Q: What does RPBE at r2SCAN's lattice give for the O_{i}-Sn_{Ga} associate in InGaZnO4 [No. 10] (Ga and Zn ordered in rows, charge -1, Cs symmetry, local vibrational mode: the highest of 2 found about its light atoms, mainly a stretch of Sn-O) (remark: its lab check passed, but had no case like this; further local modes may be missing)?
A: The ω_harm is 793 1/cm.

Task: estimate the PBEsol at r2SCAN's lattice result for C_{i} in β-Si3N4 (charge +2, Cs symmetry, local vibrational mode: the highest of 2, an asymmetric N-C-N stretch) (remark: the structure may be metastable in r2SCAN).
Answer: ω_harm 1255 1/cm

Task: estimate the rev-vdW-DF2 result for the band of the umbrella of CH3 bonded to Si (3 modes per cell) at the reacting site after the step N-H* + SiMe3(NMe2) → N-SiMe3* + HNMe2 on Si(100)-(2×1) surface made up of H–Si–Si–NH2 dimers with all NH2 groups on one side of the row (simulation cell of 1.2 nm²) (remark: the product may have lower forms).
Answer: intensity-weighted band center in the harmonic approximation 1231 1/cm

Q: What does PBEsol at r2SCAN's lattice give for the H_{i}-Ti_{Si} associate in 4H-SiC [No. 186] (4H polytype, charge -1, Cs symmetry, local vibrational mode: the 2nd highest of 3)?
A: The ω_harm is 1283 1/cm.

Task: estimate the r2SCAN+rVV10 result for the band of the Si-C stretch of CH3 bonded to Si (mixed with the motion of the slab's own bonds; 8 modes per cell) on α-cristobalite SiO2(101) with 4.9 Si-CH3 per nm² (simulation cell of 1.6 nm²) (remark: such values missed their lab check in r2SCAN+rVV10; less sure, as it couples to atoms that were held).
Answer: intensity-weighted band center in the harmonic approximation 772 1/cm and harmonic frequency with H replaced by D 696 1/cm

Task: estimate the GGA-PBEsol result for the band of the O-H stretch of OH bonded to Hf (one mode per cell) at the reacting site before the step O-H* + Hf(OMe)4 → O-Hf(OMe)3* + MeOH on hydroxylated (-111) face of monoclinic-phase HfO2 with singly coordinated OH at 2.3 nm⁻² and bridging OH at 2.3 nm⁻² (simulation cell of 1.3 nm²) (remark: such values missed their lab check in r2SCAN+rVV10).
Answer: harmonic vibrational wavenumber ν̃ 3704 1/cm

Task: estimate the r2SCAN+rVV10 result for a loss peak (mostly the Ge-H stretch of GeH bonded to three Ge) in the infrared difference spectrum (after less before, reacting groups only, field normal to the surface, 20 cm-1 line width) of the step Ge-H* + SiMe3(NMe2) → Ge-NMe2* + SiHMe3 on H–Ge(100)(2×1) with one Ge–H bond per dimer atom (simulation cell of 1.3 nm²) (remark: the product may have lower forms).
Answer: harmonic vibrational wavenumber ν̃ 2057 1/cm

Q: What does r2SCAN+rVV10 give for a gain peak (mostly the O-H stretch of weakly hydrogen-bonded OH bonded to two Al) in the infrared difference spectrum (after less before, reacting groups only, field normal to the surface, 20 cm-1 line width) of the step O-H* + SiH2Cl2 → O-SiH2Cl* + HCl on hydroxylated α-Al2O3(0001), with 15.3 bridging OH per nm² (1.4 nm² cell) (remark: such values missed their lab check in r2SCAN+rVV10; the product may have lower forms)?
A: The harmonic vibrational wavenumber ν̃ is 3795 1/cm.

Q: What does RPBE at r2SCAN's lattice give for Li_{Ga} in alpha-GaN (charge 0, Cs but nearly C3v symmetry, local vibrational mode: the highest of 5, mainly a stretch of N-Li, in a phonon gap) (remark: its lab check passed, but had no case like this)?
A: The ω_harm is 490 1/cm.

Task: estimate the r2SCAN+rVV10 result for a gain peak (mostly the symmetric C-H stretch of CH3 bonded to N) in the infrared difference spectrum (after less before, reacting groups only, field normal to the surface, 20 cm-1 line width) of the step Hf(NMe2)4 → Hf(NMe2)3* + NMe2* on clean (0001) surface of ruthenium (simulation cell of 1.0 nm²) (remark: such values missed their lab check in r2SCAN+rVV10; the product may have lower forms).
Answer: harmonic vibrational wavenumber ν̃ 2911 1/cm